First-principles data

amorphous In-Ga-Zn oxide (In:Ga:Zn = 3:1:1), Ga atom (with a share of the trapped electrons; neighbours O at 1.90, 1.91, 2.09 and 2.21 Å; nearest metal In at 2.65 Å; 1.59 Å from the defect) at an O vacancy (charge 0; the missing O was bonded to 1 In and 2 Ga; nearest metals In at 1.5 Å, Ga at 1.6 Å, Ga at 2.4 Å, Zn at 2.7 Å and In at 3.4 Å) / LAK ΔSCF on r2SCAN geometries (remark: not checked against measurements; a learned potential made the glass) / Ga 2p core-level binding energy shift relative to the Ga average in the defect-free film 0.12 eV
amorphous Ga-Zn mixed oxide with a molar Ga-to-Zn ratio of 2:1, Ga atom (neighbours O at 1.83, 1.85, 1.88 and 1.91 Å; nearest metal Ga at 2.90 Å; 1.93 Å from the defect) at an O vacancy (charge +2; the missing O was bonded to 2 Ga and 1 Zn; nearest metals Zn at 1.9 Å, Ga at 1.9 Å, Ga at 3.0 Å, Zn at 3.3 Å and Ga at 3.5 Å) / HSE06 ΔSCF on r2SCAN geometries (remark: not checked against measurements; a learned potential made the glass; without the cell's charged background, about 0.2 eV higher per unit of positive charge) / Ga 2p core-level binding energy shift relative to the Ga average in the defect-free film 0.90 eV
amorphous In-Ga-Zn oxide (In:Ga:Zn = 3:2:1), Ga atom (with a share of the trapped electrons; neighbours O at 1.88, 1.90 and 1.94 Å; H at 1.96 Å; nearest metal In at 2.74 Å; 1.61 Å from the defect) at an O vacancy holding one H (charge -1; as H on metal; the missing O was bonded to 2 In and 2 Ga; nearest metals Ga at 1.6 Å, In at 2.1 Å, Ga at 2.2 Å, In at 2.8 Å and Zn at 3.4 Å) / r2SCAN ΔSCF (remark: not checked against measurements; a learned potential made the glass; it may ionize in a larger cell; metals trap two of the electrons, and in HSE06 such forms are almost never as stable as charge +1; without the cell's charged background, about 0.2 eV higher per unit of positive charge) / Ga 2p core-level binding energy shift relative to the Ga average in the defect-free film -0.43 eV
ZrHfO$_4$ (space group Pc), La-for-Hf substitution neighboring a Ga-for-Hf substitution, polar orthorhombic phase, Hf and Zr in alternate (001) planes, charge -2, atom: Ga with 5 O at 1.91 to 2.29 Å, part of the defect / r2SCAN ΔSCF (remark: such values missed their lab check, which had only other elements) / Ga 2p binding energy minus that of gallium substituting for hafnium in charge state -1 -0.07 eV / initial-state contribution to the Ga 2p core-level shift relative to substitutional Ga on the Hf site in charge state -1 -0.05 eV / core-hole screening contribution to the Ga 2p binding-energy shift with respect to substitutional Ga_Hf with charge -1 -0.02 eV
amorphous Ga-Zn mixed oxide with a molar Ga-to-Zn ratio of 1:2, Ga atom (neighbours O at 1.86, 1.89, 2.07 and 2.10 Å; H at 1.67 Å; nearest metal Zn at 2.83 Å; 1.67 Å from the defect) at an O vacancy holding one H (charge +1; as H on metal; the missing O was bonded to 1 Ga and 3 Zn; nearest metals Ga at 1.9 Å, Zn at 2.0 Å, Zn at 2.5 Å, Zn at 2.6 Å and Zn at 3.5 Å) / r2SCAN ΔSCF (remark: not checked against measurements; a learned potential made the glass; without the cell's charged background, about 0.2 eV higher per unit of positive charge) / Ga 2p core-level binding energy shift relative to the Ga average in the defect-free film 0.24 eV
amorphous In-Ga-Zn-O (In:Ga:Zn = 1:3:2), Ga atom (neighbours O at 1.90, 1.95, 1.98 and 2.03 Å; H at 1.69 Å; nearest metal Zn at 2.82 Å; 1.69 Å from the defect) at an O vacancy with one H 3.9 Å away (charge -1; as H on metal; the missing O was bonded to 1 Ga and 3 Zn; the metals nearest to the vacant site are Ga at 1.6 Å, Zn at 1.6 Å, Ga at 2.0 Å, Ga at 3.2 Å and Ga at 3.3 Å) / r2SCAN ΔSCF (remark: not checked against measurements; a learned potential made the glass; it may ionize in a larger cell; metals trap two of the electrons, and in HSE06 such forms are almost never as stable as charge +1; without the cell's charged background, about 0.2 eV higher per unit of positive charge) / Ga 2p core-level binding energy shift relative to the Ga average in the defect-free film 0.02 eV
SiO$_2$ on InGaZnO$_4$ (both amorphous), Ga atom (bonded to 5 O at 1.87 to 2.04 Å; bonded to the added O; 3.0 Å into the amorphous InGaZnO4 from the interface) at interstitial O (charge -2; 1.8 Å into the amorphous InGaZnO4 from the interface) in a stack / HSE06 ΔSCF (remark: atoms' shifts narrowly missed their lab check; one small model of the interface; includes a wider rearrangement of the stack) / E$_B$ − ⟨E$_B$⟩ for Ga 2p (average taken inside the amorphous InGaZnO$_4$ without the defect) -1.03 eV
amorphous Ga-Zn mixed oxide with a molar Ga-to-Zn ratio of 5:1, Ga atom (neighbours O at 1.83, 1.84, 1.85 and 1.88 Å; nearest metal Ga at 2.96 Å; 2.44 Å from the defect) at interstitial H (charge +1; as a hydroxyl; nearest metals Ga at 2.4 Å, Ga at 2.4 Å, Ga at 2.8 Å, Zn at 2.9 Å and Ga at 3.0 Å) / LAK ΔSCF on r2SCAN geometries (remark: not checked against measurements; a learned potential made the glass; without the cell's charged background, about 0.2 eV higher per unit of positive charge) / Ga 2p core-level binding energy shift relative to the Ga average in the defect-free film 0.52 eV
zinc-blende GaAs (space group F-43m), Te-for-As substitution neighboring a Si-for-As substitution, charge 0, atom: Ga with 1 Si at 2.36 Å, 2 As at 2.44 Å and 1 Te at 2.71 Å, 2.4 Å from the defect / PBEsol ΔSCF on r2SCAN geometries (remark: such values missed their lab check, which had only other elements; one k-point can split like atoms by about 0.3 eV) / Ga 2p XPS chemical shift relative to the defect-free host -0.12 eV
HfO$_2$ on In$_3$GaZn$_2$O$_8$ (both amorphous), Ga atom (bonded to 4 O at 1.85 to 1.89 Å and 1 F at 2.17 Å; bonded to the added F; 3.6 Å into the amorphous In3GaZn2O8 from the interface) at an O vacancy with added F (charge +1; 2.8 Å into the amorphous In3GaZn2O8 from the interface) in a stack / HSE06 ΔSCF (remark: atoms' shifts narrowly missed their lab check; one small model of the interface) / ΔE$_B$(Ga 2p) relative to the same atom in the defect-free system 0.57 eV
amorphous In-Ga-Zn oxide (In:Ga:Zn = 1:3:6), Ga atom (with a share of the trapped electrons; neighbours O at 1.85, 1.86 and 1.93 Å; nearest metal Ga at 2.37 Å; 2.02 Å from the defect) at an O vacancy (charge 0; the missing O was bonded to 2 Ga and 1 Zn; nearest metals Ga at 1.0 Å, Ga at 2.0 Å, Zn at 2.4 Å, Zn at 3.1 Å and Zn at 3.6 Å) / r2SCAN ΔSCF (remark: not checked against measurements; a learned potential made the glass) / Ga 2p core-level binding energy shift relative to the Ga average in the defect-free film -0.56 eV
amorphous In-Ga-Zn-O (In:Ga:Zn = 2:3:1), Ga atom (neighbours O at 1.91, 1.92 and 2.04 Å; H at 1.53 Å; nearest metal Ga at 3.15 Å; 1.53 Å from the defect) at an O vacancy with one H 2.5 Å away (charge -1; as H on metal; the missing O was bonded to 2 Ga and 1 Zn; the metals nearest to the vacant site are Ga at 1.4 Å, Zn at 1.6 Å, Ga at 2.9 Å, Ga at 3.4 Å and Zn at 3.4 Å) / HSE06 ΔSCF on r2SCAN geometries (remark: not checked against measurements; a learned potential made the glass; metals trap two of the electrons, and in HSE06 such forms are almost never as stable as charge +1; without the cell's charged background, about 0.2 eV higher per unit of positive charge) / Ga 2p core-level binding energy shift relative to the Ga average in the defect-free film 0.24 eV
amorphous In-Ga mixed oxide with a molar In-to-Ga ratio of 1:2, Ga atom (neighbours O at 1.81, 1.83, 1.83 and 1.85 Å; nearest metal Ga at 2.99 Å; 2.44 Å from the defect) at interstitial H (charge +1; as a hydroxyl; nearest metals Ga at 2.4 Å, In at 2.6 Å, In at 2.7 Å, In at 3.0 Å and Ga at 3.1 Å) / LAK ΔSCF on r2SCAN geometries (remark: not checked against measurements; a learned potential made the glass; without the cell's charged background, about 0.2 eV higher per unit of positive charge) / Ga 2p core-level binding energy shift relative to the Ga average in the defect-free film 0.65 eV
amorphous Ga-Zn oxide (Ga:Zn = 1:1), Ga atom (with a share of the trapped electrons; neighbours O at 1.88, 1.90 and 1.99 Å; nearest metal Zn at 2.34 Å; 4.6 Å from the defect) at interstitial H (charge -1; as a hydroxyl; nearest metals Zn at 2.5 Å, Zn at 2.6 Å, Zn at 3.0 Å, Ga at 3.0 Å and Zn at 3.2 Å) / HSE06 ΔSCF on r2SCAN geometries (remark: not checked against measurements; a learned potential made the glass; metals trap two of the electrons; without the cell's charged background, about 0.2 eV higher per unit of positive charge) / Ga 2p core-level binding energy shift relative to the Ga average in the defect-free film -0.73 eV
non-crystalline Ga$_2$O$_3$, Ga atom (neighbours O at 1.87, 1.88, 2.00 and 2.08 Å; H at 1.77 Å; nearest metal Ga at 2.87 Å; 1.77 Å from the defect) at an O vacancy holding two H (charge +2; as one H on metal and a hydroxyl; the missing O was bonded to 3 Ga; nearest metals Ga at 1.8 Å, Ga at 1.8 Å, Ga at 2.3 Å, Ga at 2.9 Å and Ga at 3.3 Å) / HSE06 ΔSCF on r2SCAN geometries (remark: not checked against measurements; a learned potential made the glass; without the cell's charged background, about 0.2 eV higher per unit of positive charge) / Ga 2p core-level binding energy shift relative to the Ga average in the defect-free film 0.67 eV
amorphous In-Ga oxide (In:Ga = 2:1), Ga atom (neighbours O at 1.88, 1.90, 1.95 and 2.18 Å; H at 1.68 Å; nearest metal In at 3.14 Å; 1.68 Å from the defect) at interstitial H (charge -1; as H on metal; nearest metals Ga at 1.7 Å, In at 1.9 Å, Ga at 3.0 Å, In at 3.2 Å and In at 3.4 Å) / r2SCAN ΔSCF (remark: not checked against measurements; a learned potential made the glass; the structure isn't a minimum in HSE06; usually not the lowest form at this charge; without the cell's charged background, about 0.2 eV higher per unit of positive charge) / Ga 2p core-level binding energy shift relative to the Ga average in the defect-free film -0.15 eV
zinc-blende GaP, Ga vacancy neighboring a Te-for-P substitution, charge -2, atom: Ga with 3 P at 2.35 to 2.36 Å and 1 Te at 2.61 Å, 2.6 Å from the defect / r2SCAN ΔSCF (remark: such values missed their lab check, which had only other elements; one k-point can split like atoms by about 0.3 eV) / Ga 2p XPS chemical shift relative to the defect-free host -0.46 eV / Ga 2p BE shift due to initial-state effects, relative to the perfect lattice -0.40 eV / final-state contribution to the Ga 2p core-level shift relative to the perfect crystal -0.06 eV
amorphous In-Ga mixed oxide with a molar In-to-Ga ratio of 3:1, nearest metal to an H on metal at an O vacancy holding two H (charge +2) / LAK ΔSCF on r2SCAN geometries (remark: not checked against measurements; a learned potential made the glass; without the cell's charged background, about 0.2 eV higher per unit of positive charge; some sites include a lasting rearrangement of the glass) / site-averaged Ga 2p CLS (5 Ga sites, site BE minus mean Ga BE in the defect-free film) 0.18 eV / minimum Ga 2p core-level binding-energy shift over 5 Ga sites (relative to the Ga mean in the defect-free film) -0.18 eV / XPS binding-energy shift of Ga 2p from the gallium average in the defect-free film (highest value among 5 sites where the probed atom is Ga) 0.53 eV
non-crystalline InGaZnO$_4$, Ga atom (with a share of the trapped electrons; neighbours O at 1.85, 1.88 and 1.95 Å; nearest metal Zn at 2.50 Å; 1.69 Å from the defect) at an O vacancy with one H 2.2 Å away (charge -1; as H on metal; the missing O was bonded to 1 Ga and 2 Zn; the metals nearest to the vacant site are Zn at 1.6 Å, Ga at 1.7 Å, Zn at 1.7 Å, Zn at 2.7 Å and Zn at 3.3 Å) / r2SCAN ΔSCF (remark: not checked against measurements; a learned potential made the glass; it may ionize in a larger cell; metals trap two of the electrons, and in HSE06 such forms are almost never as stable as charge +1; without the cell's charged background, about 0.2 eV higher per unit of positive charge) / Ga 2p core-level binding energy shift relative to the Ga average in the defect-free film -0.81 eV
Al$_2$O$_3$ film on the GaN(0001) substrate, Ga atom (bonded to 3 N at 1.86 to 1.88 Å; 2.0 Å from the defect's centre; 4.1 Å into the GaN from the interface at the Ga face (0001) of GaN) at interstitial H (charge +1; 2.2 Å into the GaN from the interface at the Ga face (0001) of GaN) in a stack / r2SCAN ΔSCF on HSE06 geometries (remark: atoms' shifts narrowly missed their lab check; one small model of the interface; the glass has partly ordered) / ΔE$_B$(Ga 2p) relative to the same atom in the defect-free system 1.16 eV
amorphous In-Ga mixed oxide with a molar In-to-Ga ratio of 1:1, Ga atom (with a share of the trapped electrons; neighbours O at 1.87, 1.89 and 1.89 Å; nearest metal Ga at 2.40 Å; 3.89 Å from the defect) at interstitial H (charge -1; as a hydroxyl; nearest metals Ga at 2.6 Å, In at 2.6 Å, In at 2.6 Å, Ga at 3.1 Å and In at 3.2 Å) / LAK ΔSCF on r2SCAN geometries (remark: not checked against measurements; a learned potential made the glass; it may ionize in a larger cell; metals trap two of the electrons, and in HSE06 such forms are almost never as stable as charge +1; includes a lasting rearrangement of the glass; without the cell's charged background, about 0.2 eV higher per unit of positive charge) / Ga 2p core-level binding energy shift relative to the Ga average in the defect-free film -1.04 eV
amorphous In-Ga-Zn-O (In:Ga:Zn = 1:2:1), Ga atom (with a share of the trapped electrons; neighbours O at 1.94, 2.01 and 2.07 Å; nearest metal Zn at 2.46 Å; 1.85 Å from the defect) at an O vacancy holding one H (charge -1; as H on metal; the missing O was bonded to 1 In, 1 Ga and 1 Zn; nearest metals Zn at 1.7 Å, Ga at 1.9 Å, In at 2.6 Å, Ga at 3.0 Å and Ga at 3.4 Å) / HSE06 ΔSCF on r2SCAN geometries (remark: not checked against measurements; a learned potential made the glass; it may ionize in a larger cell; metals trap two of the electrons, and in HSE06 such forms are almost never as stable as charge +1; without the cell's charged background, about 0.2 eV higher per unit of positive charge) / Ga 2p core-level binding energy shift relative to the Ga average in the defect-free film -0.77 eV
Al$_2$O$_3$ film on the In$_{0.5}$Ga$_{0.5}$As(110) substrate, Ga atom (bonded to 1 F at 2.02 Å and 3 As at 2.43 to 2.50 Å; bonded to the added F; 1.4 Å into the In0.5Ga0.5As from the interface) at a Ga dangling bond (backed by three As) with added F (charge 0; 0.6 Å into the In0.5Ga0.5As from the interface) in a stack / HSE06 ΔSCF (remark: atoms' shifts narrowly missed their lab check; one small model of the interface; the alloy is an ordered stand-in) / Ga 2p binding energy shift referenced to the average in the interior of defect-free In$_{0.5}$Ga$_{0.5}$As 0.35 eV
a-Al$_2$O$_3$/β-Ga$_2$O$_3$(-201), Ga atom (bonded to 4 O at 1.81 to 1.95 Å; 2.4 Å from the defect's centre; 4.0 Å into the β-Ga2O3 from the interface) at interstitial H (charge +1; 4.0 Å into the β-Ga2O3 from the interface) in a stack / r2SCAN ΔSCF on HSE06 geometries (remark: atoms' shifts narrowly missed their lab check; one small model of the interface; the glass has partly ordered) / ΔE$_B$(Ga 2p) relative to the same atom in the defect-free system 0.73 eV
fully strained Al$_{0.25}$Ga$_{0.75}$N on (0001) GaN, Ga atom (bonded to 4 N at 1.89 to 2.33 Å and 1 H at 1.94 Å; bonded to the added H; 4.3 Å into the Al0.25Ga0.75N from the interface at the N face (000-1) of GaN) at interstitial H (charge +1; 2.3 Å into the Al0.25Ga0.75N from the interface at the N face (000-1) of GaN) in a stack / HSE06 ΔSCF (remark: atoms' shifts narrowly missed their lab check; one small model of the interface; the alloy is an ordered stand-in; includes this model's interface dipole) / Ga 2p binding energy shift referenced to the average in the interior of defect-free GaN 1.20 eV
amorphous In-Ga-Zn-O (In:Ga:Zn = 1:4:1), Ga atom (with a share of the trapped electrons; neighbours O at 1.92, 2.01, 2.04 and 2.11 Å; nearest metal Zn at 2.73 Å; 1.56 Å from the defect) at an O vacancy (charge 0; the missing O was bonded to 2 Ga and 1 Zn; nearest metals Ga at 1.6 Å, Zn at 1.7 Å, Ga at 2.2 Å, Ga at 2.6 Å and In at 3.3 Å) / HSE06 ΔSCF on r2SCAN geometries (remark: not checked against measurements; a learned potential made the glass) / Ga 2p core-level binding energy shift relative to the Ga average in the defect-free film -0.85 eV
rutile (TiO$_2$), Mg-for-Ti substitution neighboring a Ga-for-Ti substitution, charge -3, atom: Ga with 6 O at 1.93 to 2.00 Å, part of the defect / PBEsol ΔSCF on r2SCAN geometries (remark: such values missed their lab check, which had only other elements) / Ga 2p binding energy minus that of gallium substituting for titanium in charge state -1 -0.07 eV
Ge-I, interstitial O neighboring Ga at a substitutional site, at the measured lattice, charge -1, atom: Ga with 4 Ge at 2.41 to 2.43 Å, part of the defect / PBEsol ΔSCF on r2SCAN geometries (remark: such values missed their lab check, which had only other elements; one k-point can split like atoms by about 0.3 eV) / Ga 2p binding energy minus that of gallium substituting for germanium in charge state -1 0.02 eV
amorphous In-Ga-Zn oxide (In:Ga:Zn = 10:1:1), Ga atom (with a share of the trapped electrons; neighbours O at 1.86, 1.88 and 1.96 Å; nearest metal In at 2.78 Å; 1.81 Å from the defect) at an O vacancy (charge 0; the missing O was bonded to 2 In and 1 Ga; nearest metals In at 1.7 Å, Ga at 1.8 Å, In at 2.6 Å, Zn at 3.7 Å and Ga at 3.8 Å) / HSE06 ΔSCF on r2SCAN geometries (remark: not checked against measurements; a learned potential made the glass) / Ga 2p core-level binding energy shift relative to the Ga average in the defect-free film 0.16 eV
amorphous In-Ga-Zn-O (In:Ga:Zn = 2:1:1), Ga atom (with a share of the trapped electrons; neighbours O at 1.86, 1.91 and 1.91 Å; nearest metal Ga at 2.41 Å; 1.0 Å from the defect) at an O vacancy with one H 2.2 Å away (charge -1; as H on metal; the missing O was bonded to 1 In and 2 Ga; the metals nearest to the vacant site are Ga at 1.0 Å, Ga at 1.8 Å, In at 2.7 Å, In at 3.0 Å and Zn at 3.4 Å) / HSE06 ΔSCF on r2SCAN geometries (remark: not checked against measurements; a learned potential made the glass; metals trap two of the electrons, and in HSE06 such forms are almost never as stable as charge +1; without the cell's charged background, about 0.2 eV higher per unit of positive charge) / Ga 2p core-level binding energy shift relative to the Ga average in the defect-free film -0.55 eV
amorphous In-Ga oxide (In:Ga = 1:5), Ga atom (neighbours O at 1.93, 1.94, 1.98 and 1.99 Å; H at 1.58 Å; nearest metal Ga at 2.85 Å; 1.58 Å from the defect) at interstitial H (charge -1; as H on metal; nearest metals Ga at 1.6 Å, Ga at 2.1 Å, In at 2.9 Å, Ga at 3.0 Å and Ga at 3.0 Å) / LAK ΔSCF on r2SCAN geometries (remark: not checked against measurements; a learned potential made the glass; usually not the lowest form at this charge; without the cell's charged background, about 0.2 eV higher per unit of positive charge) / Ga 2p core-level binding energy shift relative to the Ga average in the defect-free film -0.58 eV
wurtzite GaN (space group P63mc), Be on Ga's site next to O on N's site, charge 0, atom: Ga with 3 N at 1.92 to 1.94 Å and 1 O at 1.95 Å, 2.0 Å from the defect / HSE06 ΔSCF on r2SCAN geometries (remark: such values missed their lab check, which had only other elements) / Ga 2p XPS chemical shift relative to the defect-free host 0.38 eV